Relaxed structures from a DFT study of HI adsorbed on Ir(111) precovered with 2.9 CH2CHCH2 per nm²

They can include metastable forms and reference structures, such as a clean host or a free molecule. Learned potentials proposed many of the starting structures, and made any amorphous part.

A slab (C9H16IIr96), relaxed in rev-vdW-DF2 with the first 64 atoms held:
122
Lattice="10.9144 0 0 -5.4572 9.4522 0 0 0 27.5" pbc="T T F"
Ir 1.364 0.788 6
Ir 4.093 0.788 6
Ir 6.822 0.788 6
Ir 9.55 0.788 6
Ir 0 3.151 6
Ir 2.729 3.151 6
Ir 5.457 3.151 6
Ir 8.186 3.151 6
Ir -1.364 5.514 6
Ir 1.364 5.514 6
Ir 4.093 5.514 6
Ir 6.822 5.514 6
Ir -2.729 7.877 6
Ir 0 7.877 6
Ir 2.729 7.877 6
Ir 5.457 7.877 6
Ir 0 0 8.228
Ir 2.729 0 8.228
Ir 5.457 0 8.228
Ir 8.186 0 8.228
Ir -1.364 2.363 8.228
Ir 1.364 2.363 8.228
Ir 4.093 2.363 8.228
Ir 6.822 2.363 8.228
Ir -2.729 4.726 8.228
Ir 0 4.726 8.228
Ir 2.729 4.726 8.228
Ir 5.457 4.726 8.228
Ir -4.093 7.089 8.228
Ir -1.364 7.089 8.228
Ir 1.364 7.089 8.228
Ir 4.093 7.089 8.228
Ir 0 1.575 10.456
Ir 2.729 1.575 10.456
Ir 5.457 1.575 10.456
Ir 8.186 1.575 10.456
Ir -1.364 3.938 10.456
Ir 1.364 3.938 10.456
Ir 4.093 3.938 10.456
Ir 6.822 3.938 10.456
Ir -2.729 6.301 10.456
Ir 0 6.301 10.456
Ir 2.729 6.301 10.456
Ir 5.457 6.301 10.456
Ir -4.093 8.665 10.456
Ir -1.364 8.665 10.456
Ir 1.364 8.665 10.456
Ir 4.093 8.665 10.456
Ir 1.364 0.788 12.684
Ir 4.093 0.788 12.684
Ir 6.822 0.788 12.684
Ir 9.55 0.788 12.684
Ir 0 3.151 12.684
Ir 2.729 3.151 12.684
Ir 5.457 3.151 12.684
Ir 8.186 3.151 12.684
Ir -1.364 5.514 12.684
Ir 1.364 5.514 12.684
Ir 4.093 5.514 12.684
Ir 6.822 5.514 12.684
Ir -2.729 7.877 12.684
Ir 0 7.877 12.684
Ir 2.729 7.877 12.684
Ir 5.457 7.877 12.684
Ir 5.447 0.006 14.877
Ir -1.353 2.342 14.912
Ir 1.374 2.347 14.915
Ir 4.096 2.364 14.908
Ir 6.836 2.359 14.912
Ir -2.712 4.712 14.916
Ir 0.008 4.728 14.915
Ir 2.737 4.717 14.913
Ir 5.468 4.717 14.922
Ir -1.368 7.1 14.892
Ir 1.375 7.091 14.878
Ir 4.114 7.093 14.921
Ir 6.818 7.085 14.912
Ir -2.732 9.446 14.927
Ir 2.744 9.444 14.928
Ir 5.457 9.441 14.951
Ir 5.479 1.578 17.033
Ir -2.701 6.287 17.031
Ir 2.714 6.311 17.029
Ir 1.319 8.659 17.033
Ir 0.041 1.54 17.069
Ir 2.78 1.579 17.148
Ir -1.368 3.947 17.084
Ir 6.864 3.925 17.138
Ir 1.405 3.962 17.084
Ir 4.077 3.95 17.145
Ir 0.008 6.339 17.139
Ir 8.166 1.546 17.16
Ir 5.489 6.254 17.172
Ir -4.083 8.608 17.165
Ir -1.365 8.671 17.179
Ir 4.073 8.63 17.314
H 0.02 6.434 18.74
C 3.259 1.131 19.182
C 6.711 4.419 19.194
C 4.239 4.564 19.185
C 5.523 5.321 19.167
C -3.475 8.455 19.204
C -2.128 9.095 19.175
C 9.302 0.159 19.34
C 8.229 1.164 19.253
I 0.101 3.38 19.367
C 3.633 8.209 19.407
H 4.207 1.6 19.485
H 3.371 5.165 19.495
H -3.445 7.409 19.541
H 10.289 0.526 19.631
H 7.251 0.779 19.579
H 7.631 4.902 19.554
H 2.615 7.837 19.566
H 6.541 3.475 19.738
H 2.427 1.545 19.78
H 8.466 2.105 19.767
H 4.273 3.633 19.777
H 5.595 6.2 19.83
H 4.416 7.595 19.85
H -1.352 8.633 19.809
H -4.218 9.018 19.797

A slab (C9H16IIr96), relaxed in rev-vdW-DF2 with the first 64 atoms held:
122
Lattice="10.9144 0 0 -5.4572 9.4522 0 0 0 27.5" pbc="T T F"
Ir 1.364 0.788 6
Ir 4.093 0.788 6
Ir 6.822 0.788 6
Ir 9.55 0.788 6
Ir 0 3.151 6
Ir 2.729 3.151 6
Ir 5.457 3.151 6
Ir 8.186 3.151 6
Ir -1.364 5.514 6
Ir 1.364 5.514 6
Ir 4.093 5.514 6
Ir 6.822 5.514 6
Ir -2.729 7.877 6
Ir 0 7.877 6
Ir 2.729 7.877 6
Ir 5.457 7.877 6
Ir 0 0 8.228
Ir 2.729 0 8.228
Ir 5.457 0 8.228
Ir 8.186 0 8.228
Ir -1.364 2.363 8.228
Ir 1.364 2.363 8.228
Ir 4.093 2.363 8.228
Ir 6.822 2.363 8.228
Ir -2.729 4.726 8.228
Ir 0 4.726 8.228
Ir 2.729 4.726 8.228
Ir 5.457 4.726 8.228
Ir -4.093 7.089 8.228
Ir -1.364 7.089 8.228
Ir 1.364 7.089 8.228
Ir 4.093 7.089 8.228
Ir 0 1.575 10.456
Ir 2.729 1.575 10.456
Ir 5.457 1.575 10.456
Ir 8.186 1.575 10.456
Ir -1.364 3.938 10.456
Ir 1.364 3.938 10.456
Ir 4.093 3.938 10.456
Ir 6.822 3.938 10.456
Ir -2.729 6.301 10.456
Ir 0 6.301 10.456
Ir 2.729 6.301 10.456
Ir 5.457 6.301 10.456
Ir -4.093 8.665 10.456
Ir -1.364 8.665 10.456
Ir 1.364 8.665 10.456
Ir 4.093 8.665 10.456
Ir 1.364 0.788 12.684
Ir 4.093 0.788 12.684
Ir 6.822 0.788 12.684
Ir 9.55 0.788 12.684
Ir 0 3.151 12.684
Ir 2.729 3.151 12.684
Ir 5.457 3.151 12.684
Ir 8.186 3.151 12.684
Ir -1.364 5.514 12.684
Ir 1.364 5.514 12.684
Ir 4.093 5.514 12.684
Ir 6.822 5.514 12.684
Ir -2.729 7.877 12.684
Ir 0 7.877 12.684
Ir 2.729 7.877 12.684
Ir 5.457 7.877 12.684
Ir 2.746 0 14.919
Ir 8.188 0.009 14.921
Ir 6.83 2.348 14.903
Ir -1.365 2.366 14.918
Ir 1.384 2.361 14.916
Ir 4.087 2.357 14.896
Ir -2.71 4.721 14.89
Ir -0.002 4.724 14.919
Ir 2.733 4.734 14.895
Ir 5.467 4.736 14.908
Ir -1.354 7.094 14.918
Ir 1.372 7.078 14.916
Ir 4.092 7.077 14.909
Ir 6.818 7.072 14.918
Ir -5.448 9.447 14.876
Ir -0.003 9.436 14.891
Ir 0.033 1.546 17.047
Ir 5.479 1.575 17.039
Ir 4.093 3.92 17.042
Ir 6.815 3.929 17.038
Ir 4.115 8.681 17.04
Ir 1.38 3.942 17.059
Ir -2.705 6.292 17.056
Ir -4.109 8.654 17.051
Ir 1.358 8.658 17.06
Ir -1.355 3.924 17.161
Ir 0.013 6.29 17.16
Ir 2.746 6.286 17.159
Ir -1.362 8.655 17.166
Ir 8.188 1.54 17.284
Ir 2.728 1.59 17.294
Ir 5.503 6.294 17.298
H 0.037 6.255 18.896
C -1.595 3.536 19.245
C 3.208 6.299 19.244
C 3.627 1.039 19.291
C 8.202 2.581 19.288
C 4.602 6.769 19.293
C -1.584 9.041 19.252
C 8.351 1.17 19.416
C 2.345 1.645 19.427
C 5.736 5.915 19.419
H 4.503 1.674 19.484
H 7.209 3.002 19.494
H 4.75 7.834 19.512
H -0.652 3.129 19.636
H 3.072 5.283 19.642
H -2.424 8.443 19.634
H 9.337 0.779 19.685
H 1.497 1.007 19.697
H -1.819 4.5 19.717
H 5.561 4.863 19.667
H 2.491 6.985 19.712
H -0.648 8.737 19.735
H 7.511 0.577 19.79
H 2.277 2.671 19.8
H 6.672 6.324 19.807
I 0.038 6.248 20.968

A slab (C9H16IIr96), relaxed in rev-vdW-DF2 with the first 64 atoms held:
122
Lattice="10.9144 0 0 -5.4572 9.4522 0 0 0 27.5" pbc="T T F"
Ir 1.364 0.788 6
Ir 4.093 0.788 6
Ir 6.822 0.788 6
Ir 9.55 0.788 6
Ir 0 3.151 6
Ir 2.729 3.151 6
Ir 5.457 3.151 6
Ir 8.186 3.151 6
Ir -1.364 5.514 6
Ir 1.364 5.514 6
Ir 4.093 5.514 6
Ir 6.822 5.514 6
Ir -2.729 7.877 6
Ir 0 7.877 6
Ir 2.729 7.877 6
Ir 5.457 7.877 6
Ir 0 0 8.228
Ir 2.729 0 8.228
Ir 5.457 0 8.228
Ir 8.186 0 8.228
Ir -1.364 2.363 8.228
Ir 1.364 2.363 8.228
Ir 4.093 2.363 8.228
Ir 6.822 2.363 8.228
Ir -2.729 4.726 8.228
Ir 0 4.726 8.228
Ir 2.729 4.726 8.228
Ir 5.457 4.726 8.228
Ir -4.093 7.089 8.228
Ir -1.364 7.089 8.228
Ir 1.364 7.089 8.228
Ir 4.093 7.089 8.228
Ir 0 1.575 10.456
Ir 2.729 1.575 10.456
Ir 5.457 1.575 10.456
Ir 8.186 1.575 10.456
Ir -1.364 3.938 10.456
Ir 1.364 3.938 10.456
Ir 4.093 3.938 10.456
Ir 6.822 3.938 10.456
Ir -2.729 6.301 10.456
Ir 0 6.301 10.456
Ir 2.729 6.301 10.456
Ir 5.457 6.301 10.456
Ir -4.093 8.665 10.456
Ir -1.364 8.665 10.456
Ir 1.364 8.665 10.456
Ir 4.093 8.665 10.456
Ir 1.364 0.788 12.684
Ir 4.093 0.788 12.684
Ir 6.822 0.788 12.684
Ir 9.55 0.788 12.684
Ir 0 3.151 12.684
Ir 2.729 3.151 12.684
Ir 5.457 3.151 12.684
Ir 8.186 3.151 12.684
Ir -1.364 5.514 12.684
Ir 1.364 5.514 12.684
Ir 4.093 5.514 12.684
Ir 6.822 5.514 12.684
Ir -2.729 7.877 12.684
Ir 0 7.877 12.684
Ir 2.729 7.877 12.684
Ir 5.457 7.877 12.684
Ir 5.457 0.004 14.934
Ir 8.18 0.003 14.921
Ir 6.821 2.35 14.901
Ir 9.543 2.346 14.902
Ir 1.379 2.371 14.921
Ir 4.104 2.357 14.901
Ir -2.721 4.727 14.872
Ir 0.027 4.71 14.895
Ir 2.728 4.73 14.907
Ir 5.456 4.747 14.915
Ir -4.094 7.093 14.915
Ir -1.355 7.099 14.899
Ir 1.373 7.079 14.905
Ir 4.089 7.071 14.919
Ir -2.716 9.43 14.934
Ir 5.465 9.434 14.894
Ir 0.008 1.563 17.041
Ir -1.372 3.924 17.035
Ir 4.119 3.923 17.038
Ir 6.847 3.965 17.026
Ir -2.703 6.274 17.043
Ir 4.068 8.657 17.042
Ir 2.752 1.559 17.063
Ir -0.014 6.256 17.059
Ir 1.375 8.641 17.059
Ir -4.102 8.678 17.15
Ir 5.469 1.6 17.178
Ir 2.711 6.288 17.173
Ir -1.347 8.658 17.17
Ir 8.221 1.571 17.296
Ir 1.377 3.878 17.284
Ir 5.49 6.287 17.284
H -0.189 6.068 18.625
C 5.945 1.946 19.241
C -4.5 8.509 19.233
C 7.399 2.207 19.274
C 2.247 4.42 19.279
C 2.443 5.882 19.265
C 5.451 7.4 19.276
C 8.373 1.173 19.414
C 1.003 3.737 19.418
C 5.842 6.033 19.4
H 7.723 3.231 19.502
H 3.151 3.82 19.459
H 4.412 7.665 19.501
H 0.538 0.001 19.605
H 5.359 2.797 19.613
H 6.894 5.83 19.627
H 1.583 6.449 19.637
H 8.026 0.166 19.669
H 0.114 4.301 19.711
H -3.549 8.281 19.727
H 5.663 1.027 19.768
H 9.359 1.432 19.809
H 1.026 2.7 19.762
H 5.147 5.312 19.838
H 3.349 6.171 19.805
I -0.995 8.238 19.838

A slab (C9H16IIr96), relaxed in rev-vdW-DF2 with the first 64 atoms held:
122
Lattice="10.9144 0 0 -5.4572 9.4522 0 0 0 27.5" pbc="T T F"
Ir 1.364 0.788 6
Ir 4.093 0.788 6
Ir 6.822 0.788 6
Ir 9.55 0.788 6
Ir 0 3.151 6
Ir 2.729 3.151 6
Ir 5.457 3.151 6
Ir 8.186 3.151 6
Ir -1.364 5.514 6
Ir 1.364 5.514 6
Ir 4.093 5.514 6
Ir 6.822 5.514 6
Ir -2.729 7.877 6
Ir 0 7.877 6
Ir 2.729 7.877 6
Ir 5.457 7.877 6
Ir 0 0 8.228
Ir 2.729 0 8.228
Ir 5.457 0 8.228
Ir 8.186 0 8.228
Ir -1.364 2.363 8.228
Ir 1.364 2.363 8.228
Ir 4.093 2.363 8.228
Ir 6.822 2.363 8.228
Ir -2.729 4.726 8.228
Ir 0 4.726 8.228
Ir 2.729 4.726 8.228
Ir 5.457 4.726 8.228
Ir -4.093 7.089 8.228
Ir -1.364 7.089 8.228
Ir 1.364 7.089 8.228
Ir 4.093 7.089 8.228
Ir 0 1.575 10.456
Ir 2.729 1.575 10.456
Ir 5.457 1.575 10.456
Ir 8.186 1.575 10.456
Ir -1.364 3.938 10.456
Ir 1.364 3.938 10.456
Ir 4.093 3.938 10.456
Ir 6.822 3.938 10.456
Ir -2.729 6.301 10.456
Ir 0 6.301 10.456
Ir 2.729 6.301 10.456
Ir 5.457 6.301 10.456
Ir -4.093 8.665 10.456
Ir -1.364 8.665 10.456
Ir 1.364 8.665 10.456
Ir 4.093 8.665 10.456
Ir 1.364 0.788 12.684
Ir 4.093 0.788 12.684
Ir 6.822 0.788 12.684
Ir 9.55 0.788 12.684
Ir 0 3.151 12.684
Ir 2.729 3.151 12.684
Ir 5.457 3.151 12.684
Ir 8.186 3.151 12.684
Ir -1.364 5.514 12.684
Ir 1.364 5.514 12.684
Ir 4.093 5.514 12.684
Ir 6.822 5.514 12.684
Ir -2.729 7.877 12.684
Ir 0 7.877 12.684
Ir 2.729 7.877 12.684
Ir 5.457 7.877 12.684
Ir 5.451 0.004 14.929
Ir 8.206 0.006 14.908
Ir 1.378 2.349 14.889
Ir 4.107 2.345 14.891
Ir -1.366 2.37 14.891
Ir 6.816 2.362 14.932
Ir -2.724 4.726 14.924
Ir -0.014 4.727 14.893
Ir 2.74 4.726 14.892
Ir 5.476 4.73 14.898
Ir -4.078 7.095 14.912
Ir -1.376 7.103 14.944
Ir 1.362 7.096 14.876
Ir 4.106 7.108 14.9
Ir -2.726 9.43 14.927
Ir 5.461 9.439 14.93
Ir 0.052 6.299 17.043
Ir 5.442 6.282 17.031
Ir 1.404 8.639 17.048
Ir 0.012 1.613 17.052
Ir 2.702 1.594 17.051
Ir 8.215 1.588 17.051
Ir 1.393 3.936 17.071
Ir 4.087 3.941 17.06
Ir 6.792 3.944 17.149
Ir 2.726 6.295 17.062
Ir 5.485 1.579 17.155
Ir -1.304 3.935 17.158
Ir -2.728 6.262 17.183
Ir -1.33 8.633 17.231
Ir -4.092 8.666 17.172
Ir 4.082 8.669 17.299
C -1.45 4.543 19.197
C 6.991 4.458 19.203
C -2.716 5.333 19.174
C 4.253 0.494 19.303
C 5.369 1.423 19.281
C 4.979 8.186 19.295
C -4.545 8.683 19.259
C -1.072 8.528 19.373
C 3.825 9.012 19.422
H 3.255 0.926 19.462
H -0.569 5.123 19.508
H 4.848 7.118 19.514
H 1.005 0.261 19.635
H 6.083 4.954 19.575
H -0.083 8.136 19.636
H 9.415 0.615 19.68
H 6.312 1.017 19.672
H 5.131 2.412 19.687
H 7.151 3.509 19.743
H -1.508 3.609 19.782
H -2.748 6.211 19.843
H -3.855 8.008 19.78
H -1.898 7.969 19.813
H 2.901 8.559 19.794
I 2.749 4.679 20.238
H 2.829 4.676 21.908

A slab (C9H16IIr96), relaxed in rev-vdW-DF2 with the first 64 atoms held:
122
Lattice="10.9144 0 0 -5.4572 9.4522 0 0 0 27.5" pbc="T T F"
Ir 1.364 0.788 6
Ir 4.093 0.788 6
Ir 6.822 0.788 6
Ir 9.55 0.788 6
Ir 0 3.151 6
Ir 2.729 3.151 6
Ir 5.457 3.151 6
Ir 8.186 3.151 6
Ir -1.364 5.514 6
Ir 1.364 5.514 6
Ir 4.093 5.514 6
Ir 6.822 5.514 6
Ir -2.729 7.877 6
Ir 0 7.877 6
Ir 2.729 7.877 6
Ir 5.457 7.877 6
Ir 0 0 8.228
Ir 2.729 0 8.228
Ir 5.457 0 8.228
Ir 8.186 0 8.228
Ir -1.364 2.363 8.228
Ir 1.364 2.363 8.228
Ir 4.093 2.363 8.228
Ir 6.822 2.363 8.228
Ir -2.729 4.726 8.228
Ir 0 4.726 8.228
Ir 2.729 4.726 8.228
Ir 5.457 4.726 8.228
Ir -4.093 7.089 8.228
Ir -1.364 7.089 8.228
Ir 1.364 7.089 8.228
Ir 4.093 7.089 8.228
Ir 0 1.575 10.456
Ir 2.729 1.575 10.456
Ir 5.457 1.575 10.456
Ir 8.186 1.575 10.456
Ir -1.364 3.938 10.456
Ir 1.364 3.938 10.456
Ir 4.093 3.938 10.456
Ir 6.822 3.938 10.456
Ir -2.729 6.301 10.456
Ir 0 6.301 10.456
Ir 2.729 6.301 10.456
Ir 5.457 6.301 10.456
Ir -4.093 8.665 10.456
Ir -1.364 8.665 10.456
Ir 1.364 8.665 10.456
Ir 4.093 8.665 10.456
Ir 1.364 0.788 12.684
Ir 4.093 0.788 12.684
Ir 6.822 0.788 12.684
Ir 9.55 0.788 12.684
Ir 0 3.151 12.684
Ir 2.729 3.151 12.684
Ir 5.457 3.151 12.684
Ir 8.186 3.151 12.684
Ir -1.364 5.514 12.684
Ir 1.364 5.514 12.684
Ir 4.093 5.514 12.684
Ir 6.822 5.514 12.684
Ir -2.729 7.877 12.684
Ir 0 7.877 12.684
Ir 2.729 7.877 12.684
Ir 5.457 7.877 12.684
Ir 5.454 -0.001 14.93
Ir 8.205 0.011 14.886
Ir 1.368 2.34 14.905
Ir 4.096 2.341 14.892
Ir -1.356 2.366 14.91
Ir 6.816 2.363 14.929
Ir -2.723 4.717 14.924
Ir -0.008 4.721 14.891
Ir 2.734 4.727 14.905
Ir 5.467 4.724 14.89
Ir -4.079 7.09 14.903
Ir -1.372 7.1 14.937
Ir 1.372 7.09 14.896
Ir 4.1 7.103 14.914
Ir -2.727 9.432 14.92
Ir -5.445 9.45 14.924
Ir 8.185 1.576 17.045
Ir 0.04 6.297 17.036
Ir 5.458 6.279 17.027
Ir 2.701 1.581 17.054
Ir 1.382 3.924 17.064
Ir 4.09 3.919 17.051
Ir 6.783 3.942 17.15
Ir -1.314 3.954 17.148
Ir 2.742 6.3 17.146
Ir 1.423 8.658 17.056
Ir -0.013 1.604 17.16
Ir 5.482 1.573 17.157
Ir -2.736 6.262 17.172
Ir -4.087 8.615 17.154
Ir -1.335 8.632 17.218
Ir 4.107 8.688 17.192
C -0.46 1.171 19.196
C 6.988 4.46 19.201
C -1.454 4.594 19.182
C -2.734 5.358 19.165
C -4.676 8.479 19.198
C 4.899 9.135 19.172
C 4.209 0.51 19.287
C 5.34 1.42 19.282
H 3.214 0.962 19.419
C -1.153 8.541 19.367
H 9.518 1.655 19.511
H -0.588 5.203 19.482
H 6.203 7.432 19.533
H 6.075 4.946 19.575
H 6.271 0.998 19.682
H 5.115 2.413 19.685
H 7.166 3.519 19.749
H -0.183 8.127 19.666
H 0.386 1.566 19.786
H -1.483 3.672 19.788
I 2.687 5.784 19.811
H -2.785 6.24 19.828
H -2.012 8.009 19.776
H 4.128 8.701 19.841
H -3.933 9.036 19.795
H 3.047 7.213 20.618
